Computed values

Within HSE06, Ge3Si4 (R3m) is found to have a calculated minimum direct energy gap of 1.543 eV.
LiScPb2O6 (R3) (+0.8% uniaxial strain along [11-20]) was studied in DD-RSH-CAM+SOC, where its calculated minimum direct energy gap equals 2.843 eV.
Zr2HfS3Se3 (P3m1) was studied in GW (G0W0@PBEsol), where its calculated minimum direct energy gap equals 2.176 eV.
TlRb2I3 (Immm) (+1.5% (001) biaxial strain) was studied in HSE06, where its calculated minimum direct energy gap equals 4.214 eV, its ΔE vs. the undeformed cell equals 1.271 meV per atom and its direction-averaged in-plane stress σip (positive for tension) equals 0.268 GPa.
Within LC-ωPBE, AZTS (I-4) (at p = 8 GPa) is found to have a calculated minimum direct energy gap of 6.878 eV.
Within evGW0@r²SCAN, RbLiCd3O4 (Cm) (+0.5% uniaxial strain along [010]) is found to have a calculated minimum direct energy gap of 1.984 eV.
Within vdW-DF-cx, Zn2Cd2CaTe5 (R3m) (ε_[0001] = -1.5%, uniaxial) is found to have a calculated minimum direct energy gap of 0.843 eV.
Within TASK, LiNbO3-type ZnTiO3 (R3c) (-1.6% uniaxial strain along [1-100]) is found to have a calculated minimum direct energy gap of 3.651 eV. As measured, unstrained ZnTiO3 (R-3) has a band gap of 3.1 eV.